{"formula": "Al6Si5", "sg": "R-3c, #167", "xc": "HSE06", "computed bandgap energy [eV]": 1.00}
{"formula": "Pb3Se2Te", "sg": "P31m, #157", "xc": "HSE06", "computed bandgap energy [eV]": 1.63}
{"formula": "In3AlAs2Sb2", "sg": "Amm2", "xc": "TASK", "computed bandgap energy [eV]": 0.73}
{"formula": "Bi2Zn", "sg": "P-3m1, #164", "xc": "HSE06", "computed bandgap energy [eV]": 0.00}
{"formula": "AgAlCa2Te4", "sg": "I-42m, #121", "xc": "vdW-DF-cx", "computed bandgap energy [eV]": 1.57}
{"formula": "Ba4Zr3O10", "sg": "I4/mmm", "case": "at 12 GPa", "xc": "SCAN", "computed bandgap energy [eV]": 3.85}
{"formula": "EuHCl", "sg": "P4/nmm", "case": "+0.5% uniaxial strain along [110]", "xc": "HSE06", "computed bandgap energy [eV]": 1.97}
{"formula": "GeHfO4", "sg": "C2/m, #12", "xc": "evGW0@r2SCAN", "computed bandgap energy [eV]": 6.14}